First-principles data

alpha-aluminium oxide, defect pair of C on the O site and Zr on the Al site, charge 0, spin 1/2, about C1 symmetry, nucleus: O with 4 Al at 1.85 to 2.01 Å, 2.66 Å from the atom with the most spin
functional: DD-PBE0 on HSE06 geometries
¹⁷O isotropic hyperfine coupling constant: -15.1 MHz
¹⁷O anisotropic hfi parameter (A∥ − a)/2: -5.34 MHz
¹⁷O CQ: 2.79 MHz
spin-up minus spin-down electron count in the atom's Voronoi cell: 0.032 electrons

monoclinic hafnium dioxide (P21/c), defect pair of Sn on the Hf site and Zr on the Hf site, charge -1, spin 1/2, about C1 symmetry, nucleus: O with 3 Hf at 2.12 to 2.19 Å and 1 Sn at 2.31 Å, 2.31 Å from the atom with the most spin
functional: HSE06
remark: this charge is never the stable one
¹⁷O isotropic hyperfine coupling constant: -105 MHz
¹⁷O anisotropic hfi parameter (A∥ − a)/2: -12.0 MHz
¹⁷O CQ: -0.83 MHz
electric field gradient asymmetry parameter: 0.37
spin-up minus spin-down electron count in the atom's Voronoi cell: 0.093 electrons
net s-electron spin within the atom's projector augmented-wave sphere: 0.012 electrons

baddeleyite (zirconium oxide), Os on the Zr site, charge -1, spin 1/2, about C1 symmetry, nucleus: O with 3 Zr at 2.09 to 2.15 Å, 2.74 Å from the atom with the most spin
functional: DD-PBE0 on HSE06 geometries
¹⁷O isotropic hyperfine coupling constant: -29.9 MHz
¹⁷O anisotropic hfi parameter (A∥ − a)/2: -6.14 MHz
¹⁷O CQ: 1.35 MHz
spin-up minus spin-down electron count in the atom's Voronoi cell: 0.046 electrons

HZO (Pc), defect pair of Al on the Zr site and Ta on the Hf site, polar orthorhombic phase, Hf and Zr in alternate (001) planes, charge -1, spin 1/2, about C1 symmetry, nucleus: O with 2 Zr at 2.10 to 2.22 Å, 1 Ta at 2.16 Å and 1 Hf at 2.25 Å, 2.16 Å from the atom with the most spin
functional: DD-PBE0 on HSE06 geometries
¹⁷O isotropic hyperfine coupling constant: 0.26 MHz
¹⁷O anisotropic hfi parameter (A∥ − a)/2: -4.58 MHz
¹⁷O CQ: -1.90 MHz
spin-up minus spin-down electron count in the atom's Voronoi cell: 0.042 electrons